First-principles data

YNi4Al8 (space group I4/mmm) by PBE => net moment 0.00 μB per atom
NbMoSe4, sheet, +1.6% biaxial strain in its plane by PBE => work function 5.52 eV
monoclinic SnGeTe<sub>2</sub> (space group #8), +0.75% biaxial strain parallel to (001) by PBE0 => calculated band gap 1.11 eV
cubic WNiAl<sub>2</sub> (space group #225) by MACE-MPA-0 (machine-learned potential) => longitudinal speed of sound in a polycrystal 5.126 km/s, transverse speed of sound in a polycrystal 2.121 km/s, elastic Debye temperature 300.2 K
SnSi4 (space group C2/m) by PBE (remark: doubtful: a label or description may not fit the structure that was computed) => lattice constant a 6.625 Å, lattice constant b 3.827 Å, lattice constant c 17.12 Å, β of the conventional cell 97.36 °
rhombohedral K<sub>4</sub>Cl<sub>3</sub>Br (space group #166), +3% biaxial (0001) strain at constant perpendicular cell length by PBEsol => static permittivity 6.1
PtCu3Al8 (space group C222), -1.5% biaxial strain in the (001) plane by EAM (force field) => energy relative to the unstrained cell 1.425 meV/atom, mean in-plane stress, positive in tension -0.995 GPa
trigonal Sc<sub>3</sub>B<sub>5</sub>N<sub>8</sub> (space group #156), lattice fixed to that of Al<sub>3</sub>B<sub>5</sub>N<sub>8</sub> by PBE+D3(BJ) => density of states within about 0.4 eV of the Fermi level 0.276 states/eV per atom
tetragonal Ti<sub>2</sub>HfCN<sub>2</sub> (space group #139), uniaxially strained by -4.5% along [001], zero transverse strain by r²SCAN => density of states within about 0.2 eV of the Fermi level 0.329 states/eV per atom, energy relative to the unstrained cell 49.08 meV/atom, uniaxial stress, positive in tension -36.39 GPa
1T-SnSe<sub>2</sub>, +3% [1-100]/[11-20] shear strain by PBE+D3(BJ) => calculated smallest direct gap 0.803 eV [measured: unstrained SnSe2 (CdI2 type (C6), P-3m1): smallest direct gap 1.62 eV (direct transition, optical absorption)]
hexagonal AlB<sub>3</sub>N<sub>2</sub>P<sub>2</sub> (space group #187), lattice fixed to that of GaB<sub>3</sub>N<sub>2</sub>P<sub>2</sub> by rev-vdW-DF2 => mean distance to the nearest neighbour 1.779 Å, mean distance from the Al site to its 3 nearest neighbours 1.779 Å
orthorhombic K<sub>2</sub>NaAlAs<sub>2</sub> (space group #72) by PBE => shear modulus (Hill average) 14.41 GPa, Young's modulus (Hill average) 35.40 GPa, Poisson's ratio (Hill average) 0.228, longitudinal speed of sound in a polycrystal 3.856 km/s, transverse speed of sound in a polycrystal 2.288 km/s
rhombohedral MgSiO<sub>3</sub> (space group #161), ε_[0001] = +1.5%, uniaxial by PBE => calculated smallest direct gap 4.893 eV [measured: unstrained MgSiO3 (enstatite, Pbca): band gap 8.8 eV (300 K, normal-incidence specular reflectance)]
trigonal Zn<sub>8</sub>S<sub>5</sub>Se<sub>3</sub> (space group #156), +2% biaxial strain parallel to (0001) by PBEsol => mean electron mass 0.14 electron masses
rhombohedral Zn<sub>2</sub>SSe (space group #160) by PBE+D3(BJ) => volume 21.2 Å³ per atom
Ti2NbMo3 (space group Cmmm), -2.4% biaxial strain in the (001) plane by PBEsol => density of states within about 0.2 eV of the Fermi level 1.158 states/eV per atom, energy relative to the unstrained cell 16.91 meV/atom, mean in-plane stress, positive in tension -6.464 GPa